O adatom on Mo(110) precovered with 4.6 O atoms per nm², in-plane cell area 1.75 nm²; optB88-vdW//rev-vdW-DF2 (remark: the same calculation in rev-vdW-DF2 missed its lab check on clean surfaces; the clean surface's cell may differ in width); change in adsorption energy from the clean surface (positive if weaker) 0.19 eV
the reaction RhCp(CO)* → Rh(CO)* + (Cp)* on Rh(111); RPBE//rev-vdW-DF2 (remark: DFT didn't follow the whole path); activation barrier from the adsorbed reactant 0.36 eV
P42/nmc ZrO2 containing 12.5 cation% Gd, 6.25 cation% Ce and compensating vacancies on 3.12% of O sites, no applied stress, one SQS realization with cell contents Zr26Gd4Ce2O62; HSE (remark: the same calculation in r2SCAN+rVV10 missed its lab check; the tetragonal cell is distorted, and is tetragonal only on average); mean static permittivity (at fixed strain) 29.2; lowest principal static permittivity (at fixed strain) 24.7; middle principal static permittivity (at fixed strain) 28.2; highest principal static permittivity (at fixed strain) 34.7
wurtzite AlN with substitutional Zn (4.17% of cations) and substitutional O (4.17% of anions), no applied stress, one SQS realization with cell contents Al46Zn2N46O2; r2SCAN+rVV10; density 3.399 g/cm³; effective polar phonon frequency (perpendicular to c) 662 cm-1; effective polar phonon frequency (along c) 611 cm-1